MgFeIr [Imma, No. 74] by r2SCAN => bulk elastic modulus 149 GPa
Mg4GeN4 [P-1, No. 2] by r2SCAN => bulk elastic modulus 135 GPa
TlY4N3 [P63/mmc] by r2SCAN => bulk elastic modulus 118 GPa
Li15Mg4Ge [P4/mmm, No. 123] by r2SCAN+rVV10 => bulk elastic modulus 21 GPa
Co2PdPt3 [P4/mmm] by r2SCAN => bulk elastic modulus 230 GPa
weberite-type Ag2NiCrF7 by r2SCAN+U => bulk elastic modulus 85 GPa
HfW31 [Fm-3m] by r2SCAN => bulk elastic modulus 313 GPa
Ca2BN2F [Pnma, No. 62] by r2SCAN => bulk elastic modulus 84 GPa
MgNi7Al16O32 [Cm, No. 8] by r2SCAN+U => bulk elastic modulus 207 GPa
ordered PbZr0.2Ti0.8O3 [Cmm2, No. 35] by r2SCAN+rVV10 => bulk elastic modulus 106 GPa
TiOsCu [P63/mmc, No. 194] by r2SCAN => bulk elastic modulus 238 GPa
Fe15O16 [P1, No. 1] by r2SCAN+U => bulk elastic modulus 152 GPa